Calculated properties

Calculations on cleavage along a (100) plane doped with Re at Mo sites in Mo [Im-3m] (rhenium sheet concentration 2.52/nm², equivalent to 1 in every 4 primitive planar cells, neutral supercell, split at an interlayer distance of 1.58 Å) with r2SCAN+rVV10 on r2SCAN geometries (remark: the same calculation in r2SCAN missed its lab check; r2SCAN probably overstates the clean faces' magnetism) yield an E_seg per Re atom (bulk → relaxed cleavage surface, negative values weaken cohesion) of 0.13 eV and a relative change in relaxed W_sep vs. the pure crystal of 0.7 %.